Relaxed structures from a DFT study of interstitial H near the interface of orthorhombic HfO2(100) on amorphous SiO2

They can include metastable forms and reference structures, such as a clean host or a free molecule. Learned potentials proposed many of the starting structures, and made any amorphous part.

A periodic cell (HHf50O174Si37, net moment 1 μB), relaxed in r2SCAN:
262
Lattice="11.2608 0 0 0.0512 11.2991 0 0 0 25.829" pbc="T T T"
O 11.152 10.225 0.018
O 6.702 1.066 0.126
O 2.878 6.006 0.165
O 4.939 7.637 0.222
O 9.267 1.882 0.274
O 0.349 6.756 0.306
O 7.24 8.842 0.267
O 4.867 4.138 0.408
O 2.44 10.903 0.369
Hf 9.075 4.097 0.935
Hf 2.399 1.832 0.951
Hf 1.092 4.957 0.971
Hf 3.537 9.276 1.069
Hf 11.246 8.57 1.165
Hf 5.877 2.779 1.337
Hf 4.617 5.862 1.29
Hf 6.8 10.684 1.252
Hf 10.419 0.605 1.431
Hf 8.199 7.365 1.383
O 8.751 10.693 1.744
O 4.223 1.586 1.781
O 10.862 3.666 1.837
O 6.56 6.172 1.86
O 1.845 8.406 1.878
O 7.666 3.306 2.402
O 2.013 3.376 2.445
O 5.314 10.038 2.395
O 0.943 1.077 2.452
O 9.89 7.89 2.532
O 8.861 5.571 2.56
O 4.146 7.864 2.639
O 6.46 1.003 2.715
O 3.2 5.551 2.651
O 10.993 10.178 2.662
O 0.713 6.092 2.94
O 5.285 3.987 3.021
O 7.48 8.604 2.991
O 3.011 10.661 3.019
O 9.758 1.604 3.113
Hf 4.588 0.498 3.596
Hf 0.257 2.827 3.611
Hf 7.031 5.085 3.629
Hf 2.412 7.287 3.606
Hf 9.233 9.647 3.698
Hf 7.912 1.796 4.01
Hf 3.415 4.045 4.011
Hf 10.258 6.267 4.006
Hf 5.631 8.544 3.953
Hf 1.254 10.823 3.972
O 3.476 1.945 4.458
O 10.29 4.205 4.513
O 5.79 6.478 4.466
O 1.235 8.731 4.492
O 8.053 11.036 4.518
O 0.496 1.272 5.019
O 7.26 3.544 5.041
O 9.52 8.062 5.035
O 5.035 10.303 5.013
O 2.726 5.792 5.106
O 1.661 3.522 5.216
O 8.424 5.794 5.192
O 3.914 8.038 5.235
O 10.662 10.327 5.245
O 6.142 1.281 5.303
O 4.642 4.231 5.721
O 0.157 6.492 5.724
O 6.904 8.773 5.684
O 2.44 11.027 5.719
O 9.111 2.004 5.756
Hf 2.284 1.78 6.267
Hf 9.056 4.059 6.277
Hf 4.543 6.311 6.262
Hf 0.061 8.586 6.251
Hf 6.812 10.84 6.266
Hf 10.312 0.615 6.599
Hf 1.346 5.099 6.648
Hf 8.075 7.384 6.579
Hf 3.627 9.625 6.601
Hf 5.823 2.853 6.651
O 6.387 6.184 7.099
O 1.9 8.496 7.12
O 4.098 1.714 7.181
O 10.881 3.935 7.16
O 8.627 10.768 7.154
O 0.821 1.117 7.591
O 9.852 7.915 7.623
O 5.383 10.187 7.643
O 7.597 3.409 7.7
O 3.135 5.623 7.676
O 8.739 5.646 7.816
O 4.255 7.925 7.835
O 10.986 10.158 7.802
O 6.484 1.138 7.949
O 1.97 3.36 7.916
O 0.751 6.217 8.344
O 7.487 8.504 8.331
O 9.723 1.717 8.422
O 5.224 3.918 8.422
O 3.053 10.752 8.37
Hf 4.707 0.623 8.943
Hf 0.167 2.859 8.932
Hf 6.911 5.181 8.891
Hf 2.486 7.385 8.859
Hf 9.175 9.69 8.86
Hf 1.204 10.776 9.138
Hf 10.156 6.387 9.167
Hf 7.884 1.9 9.332
Hf 3.4 4.008 9.333
Hf 5.667 8.655 9.276
O 1.192 8.715 9.642
O 5.66 6.554 9.67
O 10.262 4.313 9.819
O 8.2 11.192 9.929
O 3.487 1.931 9.967
O 0.59 1.207 10.111
O 2.7 5.797 10.237
O 9.547 8.126 10.216
O 5.108 10.412 10.244
O 10.645 10.329 10.339
O 7.256 3.686 10.391
O 8.363 5.939 10.374
O 3.85 8.148 10.503
O 6.133 1.435 10.604
O 1.574 3.514 10.61
O 4.613 4.268 11.043
O 11.24 6.527 11.012
O 6.951 8.901 10.953
O 9.092 2.182 11.142
O 2.231 10.807 11.101
Hf 4.429 6.364 11.419
Hf 0.116 8.624 11.421
Hf 2.141 1.55 11.501
Hf 8.995 4.245 11.476
Hf 6.698 10.911 11.647
Hf 9.957 0.404 11.666
Hf 1.209 5.237 11.842
Hf 8.198 7.523 11.824
Hf 5.876 3.026 12.094
O 6.349 6.317 12.138
O 1.811 8.199 12.275
Hf 3.338 9.465 12.257
O 10.788 3.962 12.525
O 0.267 1.47 12.636
O 8.434 11.026 12.56
O 2.993 5.777 12.806
O 3.462 1.007 12.921
O 9.858 8.152 12.873
O 10.966 10.279 12.915
O 8.75 5.775 12.961
O 6.075 1.248 13.119
O 4.594 7.706 13.135
O 5.157 10.34 13.052
O 1.876 3.274 13.25
O 7.447 3.768 13.206
Si 0.263 2.861 13.443
O 7.265 8.229 13.531
O 4.527 3.408 13.575
Si 6.074 7.187 13.55
Si 4.765 0.495 13.755
O 0.787 5.838 13.764
Si 10.316 9.25 14.005
Si 7.793 5.12 14.122
O 2.715 9.854 14.126
Si 2.272 6.109 14.298
Si 3.146 3.5 14.366
O 6.457 5.969 14.599
O 0.329 8.694 14.812
O 11.007 2.695 14.921
Si 1.906 8.912 15.14
O 9.201 9.601 15.129
O 2.881 4.877 15.16
O 2.566 7.428 15.154
O 4.704 0.653 15.383
O 2.811 2.342 15.453
O 8.686 4.944 15.454
O 0.395 0.322 16.018
Si 4.051 1.816 16.343
Si 10.994 1.772 16.256
O 9.502 7.328 16.394
O 5.022 3.13 16.493
O 9.455 1.51 16.614
Si 9.232 8.916 16.619
Si 9.402 5.74 16.681
O 1.857 9.522 16.657
O 10.803 5.018 17.029
Si 7.935 1.501 17.121
Si 0.628 10.45 17.147
O 7.479 3.056 17.327
O 0.477 2.606 17.413
O 7.821 9.126 17.446
O 10.486 9.629 17.389
Si 5.999 3.575 17.707
O 3.609 1.417 17.857
O 6.062 5.154 18.089
O 8.608 5.576 18.067
Si 11.159 3.908 18.175
O 7.791 0.727 18.535
O 1.008 11.224 18.518
Si 7.3 5.798 18.944
Si 7.102 8.906 18.916
O 5.498 2.77 19.011
O 9.934 3.337 19.068
O 1.032 4.521 19.135
O 5.496 9.141 19.203
Si 4.184 1.887 19.319
O 7.235 7.351 19.285
H 9.377 3.937 19.571
O 1.43 7.062 19.691
Si 8.393 0.079 19.878
O 9.982 0.103 19.863
O 7.898 9.852 19.965
Si 0.31 11.006 19.956
O 4.639 0.574 20.117
O 0.468 9.439 20.249
O 7.504 5.016 20.346
Si 1.35 5.562 20.296
O 3.255 2.726 20.377
O 3.088 8.954 20.474
Si 1.583 8.364 20.644
Si 4.707 8.9 20.625
O 2.778 5.225 20.952
O 0.935 0.58 21.123
O 7.933 0.94 21.15
O 5.151 4.288 21.212
O 5.141 7.505 21.332
Si 3.61 3.942 21.431
O 0.278 5.565 21.532
Si 4.679 0.26 21.708
Si 6.643 4.624 21.664
O 5.153 10.01 21.729
O 1.154 7.946 22.155
O 7.35 3.312 22.266
O 3.241 0.474 22.354
Si 7.259 1.709 22.368
Si 1.669 0.726 22.539
O 5.723 1.217 22.489
O 6.538 5.825 22.745
Si 0.502 6.588 22.785
Si 5.463 7.04 22.852
O 3.398 3.695 23.025
O 1.393 2.192 23.165
O 4.11 6.653 23.634
O 10.387 6.696 23.626
O 1.213 10.922 23.629
O 8.081 1.369 23.731
O 6.17 8.226 23.724
O 1.637 6.136 23.831
Si 2.538 2.872 24.131
Si 2.83 6.92 24.629
O 3.329 1.742 24.953
O 2.652 8.453 25.12
Si 7.901 1.9 25.226
Si 10.158 6.407 25.225
Si 5.866 8.674 25.226
Si 1.137 11.072 25.22
O 1.897 3.577 25.505
O 10.647 4.762 25.505
O 7.416 3.403 25.585
O 5.189 10.097 25.61
O 0.586 1.237 25.759
O 8.604 5.868 25.779
O 9.649 7.958 25.801

A periodic cell (HHf50O174Si37, charge +1), relaxed in HSE06:
262
Lattice="11.2608 0 0 0.0512 11.2991 0 0 0 25.829" pbc="T T T"
O 9.654 7.972 0.019
O 11.179 10.216 0.036
O 6.723 1.075 0.149
O 2.89 6.009 0.155
O 4.956 7.63 0.211
O 9.285 1.914 0.297
O 0.359 6.773 0.318
O 7.251 8.846 0.258
O 4.88 4.15 0.416
O 2.459 10.919 0.382
Hf 2.399 1.837 0.948
Hf 9.083 4.121 0.96
Hf 1.103 4.971 0.978
Hf 3.558 9.294 1.086
Hf 11.256 8.573 1.2
Hf 4.626 5.87 1.298
Hf 6.812 10.681 1.263
Hf 10.428 0.608 1.435
Hf 5.881 2.795 1.355
Hf 8.196 7.382 1.406
O 4.223 1.608 1.782
O 8.762 10.712 1.752
O 10.873 3.709 1.853
O 6.559 6.193 1.886
O 1.864 8.43 1.887
O 0.945 1.091 2.446
O 7.668 3.324 2.421
O 2.015 3.386 2.437
O 5.309 10.053 2.393
O 3.189 5.562 2.643
O 8.858 5.592 2.577
O 4.158 7.869 2.639
O 9.884 7.906 2.559
O 6.462 1.013 2.721
O 10.997 10.191 2.672
O 0.716 6.129 2.94
O 5.286 4.017 3.021
O 7.477 8.654 2.979
O 3.019 10.682 3.02
O 9.77 1.625 3.109
Hf 4.591 0.511 3.597
Hf 0.259 2.836 3.611
Hf 7.034 5.096 3.643
Hf 2.419 7.298 3.607
Hf 9.241 9.661 3.709
Hf 7.92 1.807 4.015
Hf 3.417 4.057 4.009
Hf 10.264 6.279 4.017
Hf 5.635 8.556 3.958
Hf 1.264 10.834 3.976
O 3.491 1.967 4.462
O 10.306 4.225 4.524
O 5.807 6.502 4.482
O 1.251 8.75 4.5
O 8.073 11.059 4.53
O 0.513 1.282 5.016
O 7.273 3.556 5.05
O 9.53 8.076 5.048
O 5.049 10.317 5.011
O 2.741 5.803 5.104
O 1.671 3.535 5.213
O 8.435 5.806 5.201
O 3.927 8.051 5.237
O 10.675 10.338 5.247
O 6.158 1.295 5.308
O 4.656 4.251 5.715
O 0.174 6.513 5.724
O 6.923 8.794 5.676
O 2.459 11.047 5.714
O 9.129 2.024 5.752
Hf 2.292 1.79 6.262
Hf 9.066 4.07 6.279
Hf 4.551 6.319 6.261
Hf 0.071 8.597 6.252
Hf 6.823 10.85 6.264
Hf 10.318 0.626 6.597
Hf 5.829 2.866 6.649
Hf 1.353 5.11 6.646
Hf 8.081 7.398 6.582
Hf 3.634 9.637 6.598
O 6.393 6.209 7.11
O 1.909 8.522 7.129
O 4.107 1.739 7.184
O 10.892 3.961 7.167
O 8.635 10.791 7.167
O 0.823 1.134 7.582
O 9.858 7.931 7.63
O 5.388 10.203 7.634
O 7.602 3.426 7.703
O 3.138 5.64 7.675
O 8.741 5.664 7.817
O 4.259 7.942 7.839
O 10.993 10.172 7.798
O 6.492 1.153 7.948
O 1.978 3.376 7.914
O 0.762 6.238 8.339
O 7.496 8.53 8.327
O 9.734 1.738 8.417
O 5.233 3.942 8.417
O 3.064 10.776 8.361
Hf 4.715 0.633 8.93
Hf 0.176 2.867 8.922
Hf 6.915 5.195 8.885
Hf 2.492 7.396 8.853
Hf 9.19 9.697 8.854
Hf 1.214 10.779 9.129
Hf 10.165 6.393 9.162
Hf 7.893 1.914 9.324
Hf 3.409 4.018 9.325
Hf 5.676 8.667 9.27
O 1.208 8.728 9.647
O 5.672 6.573 9.68
O 10.273 4.328 9.818
O 3.512 1.948 9.975
O 8.243 11.215 9.953
O 0.62 1.214 10.094
O 2.717 5.809 10.237
O 9.556 8.134 10.217
O 5.142 10.429 10.226
O 10.663 10.334 10.331
O 7.265 3.699 10.389
O 8.373 5.949 10.374
O 3.863 8.164 10.514
O 6.154 1.447 10.595
O 1.589 3.526 10.605
O 6.966 8.917 10.95
O 4.625 4.286 11.039
O 11.257 6.539 10.999
O 9.101 2.201 11.133
O 2.255 10.812 11.098
Hf 4.441 6.377 11.413
Hf 0.119 8.63 11.41
Hf 2.156 1.546 11.482
Hf 9.002 4.257 11.463
Hf 9.934 0.407 11.642
Hf 6.706 10.922 11.637
Hf 1.226 5.252 11.823
Hf 8.198 7.534 11.815
Hf 5.881 3.033 12.068
O 6.359 6.334 12.145
O 1.804 8.207 12.288
Hf 3.332 9.46 12.27
O 10.8 3.98 12.505
O 0.266 1.475 12.605
O 8.432 11.047 12.571
O 3.003 5.781 12.807
O 3.45 1.01 12.938
O 9.862 8.156 12.867
O 10.959 10.288 12.903
O 8.755 5.784 12.962
O 5.152 10.354 13.04
O 6.073 1.258 13.098
O 4.596 7.714 13.138
O 1.886 3.27 13.238
O 7.439 3.784 13.199
Si 0.278 2.868 13.387
Si 6.076 7.208 13.548
O 7.27 8.24 13.532
O 4.531 3.402 13.569
Si 4.77 0.508 13.735
O 0.795 5.827 13.754
Si 10.312 9.261 13.985
Si 7.772 5.14 14.094
O 2.719 9.842 14.153
Si 3.152 3.497 14.349
Si 2.274 6.102 14.287
O 6.451 5.989 14.598
O 0.31 8.716 14.826
O 11.022 2.693 14.873
Si 1.893 8.899 15.142
O 9.188 9.611 15.105
O 2.873 4.865 15.155
O 2.538 7.411 15.168
O 4.747 0.67 15.369
O 2.822 2.342 15.454
O 8.652 4.974 15.453
O 0.387 0.292 15.977
Si 11.056 1.755 16.166
Si 4.076 1.815 16.317
O 9.454 7.358 16.441
O 5.021 3.152 16.471
O 9.502 1.59 16.617
Si 9.192 8.959 16.594
Si 9.352 5.779 16.662
O 1.828 9.499 16.674
O 10.771 5.026 16.977
Si 0.603 10.433 17.133
O 0.518 2.612 17.346
O 7.451 3.107 17.273
O 7.775 9.178 17.405
O 10.44 9.661 17.377
Si 5.965 3.619 17.678
O 3.672 1.401 17.84
Si 8.558 2.106 17.769
Si 11.131 3.888 18.034
O 6.064 5.194 18.059
O 8.627 5.519 18.085
O 0.948 11.268 18.482
O 7.964 0.962 18.683
O 9.655 3.133 18.695
Si 7.298 5.814 18.938
Si 7.062 8.914 18.862
O 5.526 2.801 18.989
O 7.307 7.371 19.241
O 5.457 9.059 19.157
Si 4.242 1.867 19.301
H 9.203 3.702 19.345
O 0.594 4.368 19.341
O 1.264 6.912 19.667
O 10 0.016 19.938
O 7.799 9.918 19.897
Si 0.338 10.942 19.942
Si 8.42 0.07 19.97
O 4.747 0.582 20.107
O 0.506 9.364 20.087
O 3.277 2.675 20.337
O 7.464 4.992 20.322
Si 1.165 5.466 20.375
O 3.064 8.738 20.372
Si 1.534 8.244 20.561
Si 4.67 8.795 20.578
O 2.634 5.093 20.863
O 0.956 0.476 21.127
O 5.074 4.352 21.177
O 8.004 0.894 21.26
O 5.178 7.447 21.314
Si 3.559 3.901 21.399
Si 6.579 4.612 21.645
Si 4.683 0.204 21.687
O 0.188 5.523 21.657
O 5.046 9.933 21.665
O 1.072 7.933 22.079
O 7.243 3.261 22.198
O 3.249 0.481 22.303
Si 7.242 1.671 22.424
Si 1.681 0.685 22.546
O 5.751 1.076 22.525
O 6.53 5.792 22.743
Si 0.462 6.624 22.834
Si 5.472 7.027 22.858
O 3.352 3.67 22.986
O 1.373 2.158 23.135
O 4.109 6.664 23.62
O 1.255 10.892 23.647
O 10.362 6.758 23.673
O 6.177 8.219 23.715
O 8.094 1.425 23.769
O 1.641 6.214 23.83
Si 2.5 2.858 24.118
Si 2.851 6.948 24.644
O 3.302 1.739 24.93
O 2.687 8.476 25.13
Si 5.878 8.672 25.224
Si 1.157 11.063 25.237
Si 7.914 1.926 25.272
Si 10.156 6.431 25.267
O 1.877 3.58 25.482
O 10.646 4.792 25.521
O 7.421 3.421 25.618
O 5.208 10.093 25.612
O 0.591 1.227 25.752
O 8.607 5.887 25.806

A periodic cell (HHf50O174Si37, net moment 1 μB), relaxed in HSE06:
262
Lattice="11.2608 0 0 0.0512 11.2991 0 0 0 25.829" pbc="T T T"
O 9.644 7.979 0.024
O 11.16 10.229 0.048
O 6.707 1.091 0.14
O 2.874 6.015 0.138
O 4.939 7.647 0.224
O 9.266 1.912 0.277
O 0.347 6.777 0.317
O 7.241 8.852 0.281
O 4.866 4.156 0.419
O 2.446 10.925 0.371
Hf 2.396 1.843 0.937
Hf 9.073 4.122 0.949
Hf 1.094 4.969 0.954
Hf 3.547 9.296 1.069
Hf 11.247 8.579 1.199
Hf 6.8 10.699 1.25
Hf 5.876 2.801 1.349
Hf 4.612 5.88 1.287
Hf 10.413 0.619 1.431
Hf 8.192 7.383 1.411
O 4.216 1.614 1.783
O 10.864 3.708 1.843
O 8.747 10.719 1.754
O 6.547 6.194 1.88
O 1.855 8.438 1.885
O 0.934 1.099 2.446
O 7.662 3.332 2.416
O 2.008 3.396 2.429
O 5.308 10.062 2.388
O 3.19 5.572 2.642
O 8.85 5.597 2.577
O 4.147 7.884 2.641
O 9.882 7.912 2.562
O 6.455 1.024 2.717
O 10.985 10.2 2.674
O 0.712 6.134 2.94
O 5.283 4.013 3.026
O 7.476 8.642 2.995
O 3.01 10.694 3.02
O 9.76 1.636 3.106
Hf 4.583 0.519 3.592
Hf 0.255 2.845 3.604
Hf 7.025 5.104 3.64
Hf 2.41 7.306 3.605
Hf 9.231 9.667 3.711
Hf 7.912 1.816 4.013
Hf 3.413 4.065 4.006
Hf 10.26 6.285 4.016
Hf 5.627 8.565 3.956
Hf 1.255 10.844 3.973
O 3.482 1.975 4.46
O 10.3 4.231 4.52
O 5.799 6.509 4.48
O 1.244 8.759 4.498
O 8.064 11.068 4.527
O 0.505 1.293 5.016
O 7.268 3.565 5.048
O 9.526 8.083 5.049
O 5.042 10.326 5.007
O 2.736 5.812 5.103
O 1.666 3.545 5.21
O 8.43 5.813 5.2
O 3.922 8.06 5.239
O 10.669 10.347 5.248
O 6.152 1.305 5.305
O 4.649 4.259 5.714
O 0.17 6.521 5.722
O 6.916 8.802 5.677
O 2.45 11.056 5.713
O 9.122 2.031 5.751
Hf 2.286 1.801 6.262
Hf 9.061 4.078 6.279
Hf 4.546 6.329 6.262
Hf 0.066 8.606 6.254
Hf 6.816 10.86 6.264
Hf 10.313 0.636 6.6
Hf 5.825 2.876 6.65
Hf 1.35 5.12 6.647
Hf 8.076 7.407 6.582
Hf 3.627 9.647 6.599
O 6.388 6.215 7.108
O 1.904 8.53 7.128
O 4.101 1.749 7.18
O 10.888 3.97 7.165
O 8.632 10.798 7.161
O 0.821 1.145 7.585
O 9.854 7.94 7.627
O 5.381 10.213 7.629
O 7.598 3.436 7.702
O 3.134 5.651 7.674
O 8.736 5.673 7.816
O 4.253 7.953 7.84
O 10.99 10.183 7.801
O 6.486 1.165 7.944
O 1.972 3.388 7.915
O 0.759 6.249 8.337
O 7.492 8.539 8.322
O 9.731 1.749 8.414
O 5.229 3.948 8.415
O 3.057 10.786 8.363
Hf 4.71 0.647 8.932
Hf 0.173 2.877 8.928
Hf 6.912 5.203 8.89
Hf 2.489 7.406 8.859
Hf 9.182 9.708 8.857
Hf 1.211 10.792 9.138
Hf 10.161 6.402 9.164
Hf 7.89 1.924 9.328
Hf 3.407 4.024 9.335
Hf 5.673 8.676 9.272
O 1.204 8.742 9.647
O 5.67 6.583 9.676
O 10.272 4.337 9.816
O 8.226 11.223 9.934
O 3.502 1.954 9.973
O 0.612 1.226 10.103
O 2.716 5.819 10.237
O 9.554 8.143 10.212
O 5.144 10.441 10.214
O 10.654 10.349 10.334
O 7.267 3.71 10.39
O 8.373 5.956 10.374
O 3.864 8.174 10.518
O 6.15 1.462 10.592
O 1.594 3.535 10.612
O 6.966 8.926 10.941
O 4.629 4.296 11.035
O 11.253 6.548 10.996
O 9.101 2.209 11.131
O 2.247 10.823 11.109
Hf 4.438 6.386 11.419
Hf 0.109 8.641 11.413
Hf 2.15 1.562 11.5
Hf 9.003 4.267 11.475
Hf 6.703 10.934 11.63
Hf 9.947 0.423 11.656
Hf 1.22 5.262 11.834
Hf 8.192 7.539 11.818
Hf 5.892 3.052 12.085
O 6.354 6.337 12.14
O 1.798 8.208 12.28
Hf 3.317 9.466 12.289
O 10.809 3.987 12.499
O 0.27 1.492 12.619
O 8.431 11.058 12.553
O 2.997 5.802 12.809
O 3.456 1.028 12.938
O 9.856 8.167 12.857
O 10.954 10.293 12.901
O 8.759 5.794 12.963
O 5.147 10.361 13.023
O 6.069 1.267 13.092
O 7.462 3.794 13.204
O 4.598 7.711 13.152
O 1.88 3.28 13.269
Si 0.264 2.881 13.422
O 7.263 8.245 13.52
O 4.538 3.443 13.558
Si 6.081 7.199 13.554
Si 4.771 0.509 13.735
O 0.793 5.853 13.748
Si 10.294 9.27 13.987
Si 7.811 5.141 14.129
O 2.699 9.851 14.158
Si 2.266 6.139 14.292
Si 3.169 3.522 14.359
O 6.471 5.985 14.597
O 0.294 8.724 14.82
O 10.945 2.726 14.876
O 9.155 9.614 15.079
O 2.875 4.897 15.15
O 2.513 7.445 15.187
Si 1.863 8.939 15.176
O 4.747 0.635 15.361
O 2.896 2.372 15.466
O 8.697 4.985 15.47
O 0.421 0.418 15.98
Si 4.133 1.801 16.33
Si 11.088 1.892 16.26
O 5.142 3.074 16.489
O 9.375 7.383 16.469
Si 9.148 8.987 16.587
O 10.996 5.276 16.741
Si 9.464 5.785 16.667
O 1.772 9.583 16.682
O 9.626 1.649 16.844
Si 0.54 10.544 17.12
O 0.677 2.834 17.252
O 10.402 9.72 17.33
O 7.554 2.943 17.398
O 7.734 9.231 17.383
Si 0.805 4.412 17.608
Si 6.096 3.5 17.72
O 3.69 1.378 17.838
O 6.22 5.083 18.032
Si 8.669 2.015 18.075
O 8.826 5.385 18.102
O 0.731 0.101 18.48
O 7.986 0.667 18.643
Si 7.077 8.831 18.833
Si 7.458 5.706 18.902
O 5.544 2.742 19.034
O 7.394 7.285 19.058
O 0.417 4.477 19.215
O 5.473 8.954 19.153
Si 4.254 1.82 19.312
O 9.418 2.653 19.345
H 10.019 3.403 19.329
O 1.282 6.902 19.668
O 0.699 9.4 19.971
O 7.79 9.732 19.966
Si 0.308 10.945 19.956
Si 8.436 11.204 20.009
O 4.7 0.506 20.111
O 10.006 11.062 20.169
Si 1.072 5.442 20.33
O 3.296 2.623 20.358
O 7.47 5.06 20.374
O 3.14 8.627 20.445
Si 1.584 8.225 20.549
Si 4.741 8.727 20.599
O 2.523 4.999 20.839
O 0.947 0.499 21.12
O 5.03 4.414 21.139
O 7.872 0.747 21.262
O 5.287 7.398 21.339
Si 3.54 3.89 21.374
Si 6.553 4.598 21.618
O 0.13 5.543 21.64
Si 4.665 0.143 21.694
O 5.096 9.886 21.676
O 1.014 7.966 22.048
O 7.16 3.205 22.134
O 3.225 0.364 22.325
Si 7.183 1.626 22.385
Si 1.669 0.662 22.536
O 5.681 1.057 22.552
O 6.503 5.697 22.815
Si 0.43 6.645 22.799
Si 5.505 6.974 22.885
O 3.368 3.674 22.979
O 1.404 2.139 23.137
O 4.103 6.684 23.622
O 1.202 10.892 23.648
O 8.054 1.434 23.742
O 10.347 6.777 23.674
O 6.216 8.163 23.75
O 1.62 6.245 23.798
Si 2.522 2.858 24.104
Si 2.832 6.957 24.622
O 3.323 1.754 24.942
O 2.671 8.48 25.131
Si 7.895 1.936 25.24
Si 5.88 8.667 25.228
Si 1.135 11.072 25.233
Si 10.146 6.439 25.259
O 1.876 3.582 25.467
O 10.637 4.796 25.51
O 7.411 3.431 25.614
O 5.207 10.094 25.596
O 0.581 1.238 25.756
O 8.601 5.894 25.808
